Computed values

## BCl3 on a (2×2)-O overlayer at fcc hollows on Ir(111), θ_O = 1/4 ML, coverage 0.98 per nm², intact
r²SCAN+rVV10 results
remark: partly dissociated, with a bond stretched by over 18%; a bond of the surface opens
shortest bond from adsorbate Cl to surface Ir: 2.38 Å
shortest bond from adsorbate B to surface O: 1.33 Å
largest change in B-Cl bond length on adsorption: 0.372 Å

## the gas-phase reaction MgCl(NiPr2) → MgCl + NiPr2
a collision-limit estimate on CCSD(T)//PBE0-D3(BJ) results
remark: not checked against measurements
log10 of an upper bound on the high-pressure rate constant in s⁻¹ (200 °C): -15.3
log10 of an upper bound on the high-pressure rate constant in s⁻¹ (300 °C): -9.4
log10 of an upper bound on the high-pressure rate constant in s⁻¹ (400 °C): -5.2

## MoO2(OH)2(H2O) + HF = MoO2F(OH)(H2O)2 (aqueous)
r²SCAN-D4/SMD//B3LYP-D4 with no outer waters results
remark: not checked against measurements, and ωB97M-V/SMD's mean absolute error on binding constants is 8.1 log units
log10 of the equilibrium constant at 25 °C: 6.4

## surface reaction AlH(CH3)_ads → Al(CH3)_ads + H_ads on NiAl(110), Al/Ni termination
rev-vdW-DF2 results
remark: this method missed its lab check
activation barrier from the adsorbed reactant: 0.08 eV